DFT results

DFT-r2SCAN run on Nb₄N₅ [I4/m, #87], Scᵢ (remark: with one Nb atom pushed out of its site, with the framework broken) finished: Eb of one added Sc atom = 2.63 eV